{"compound": "interstitial sodium near the interface of SiO2 on Si3N4", "system": "4.4 Å into the amorphous Si3N4 from interface 2, bonded to 4 N at charge +1, bonded to 4 N at charge -1", "method": "HSE06", "remark": "one site in one model; this method missed its lab check", "ε(+1/-1) − E_VBM, a-Si3N4 [eV]": 2.24, "depth of the (+1/-1) defect level below the conduction band edge of amorphous Si3N4 [eV]": 2.20, "ε(+1/-1) − E_VBM, a-SiO2 [eV]": 4.58, "depth of the (+1/-1) defect level below the conduction band edge of amorphous SiO2 [eV]": 2.89}